First-principles data

At the DFT (PBE) level, an isolated sheet of NbSnSe2Te2 (strained +4.8% along both in-plane axes) shows a mean distance to the nearest neighbour of 2.716 Å, a height between the outermost atoms of 3.131 Å, a shortest distance from Se to its first shell of neighbours of 2.480 Å and a longest distance from Se to its first shell of neighbours of 2.556 Å.
According to DFT (PBEsol), BaCaTi2O6 [Amm2] (same cell size and shape as BaSrTi2O6) has a mean distance to the nearest neighbour of 2.027 Å and a mean distance from the Ca site to its 12 nearest neighbours of 2.761 Å.
According to DFT (PBE), HfTaN2 [P-6m2] (same cell size and shape as HfWN2) has a mean distance to the nearest neighbour of 2.234 Å and a mean distance from the Ta site to its 6 nearest neighbours of 2.216 Å.
According to DFT (PBE), a sheet of TiVS4 (on the lattice of HfVS4) has a mean distance to the nearest neighbour of 2.417 Å, a height between the outermost atoms of 2.783 Å and a mean distance from the Ti site to its 6 nearest neighbours of 2.448 Å.
According to DFT (PBEsol), Li3Ti8O16 [P-4m2] (+3% strain along [001], no Poisson relaxation) has a mean distance to the nearest neighbour of 1.981 Å, a shortest distance from Ti to its first shell of neighbours of 1.951 Å and a longest distance from Ti to its first shell of neighbours of 2.038 Å.
According to DFT (PBEsol), La2ScAlO6 [I4/m] (+1.6% (001) biaxial strain, out-of-plane dimension fixed) has a mean distance to the nearest neighbour of 2.045 Å, a shortest distance from Al to its first shell of neighbours of 1.881 Å and a longest distance from Al to its first shell of neighbours of 1.951 Å.
According to DFT (PBEsol), Al5P2As3 [Cm] (same cell size and shape as Ga5P2As3) has a mean distance to the nearest neighbour of 2.393 Å and a mean distance from the Al site to its 4 nearest neighbours of 2.412 Å.
At the DFT (PBEsol) level, TiWAs2 [Imm2] (+1% (010) biaxial strain, out-of-plane dimension fixed) shows a mean distance to the nearest neighbour of 2.552 Å, a shortest distance from As to its first shell of neighbours of 2.543 Å and a longest distance from As to its first shell of neighbours of 2.593 Å.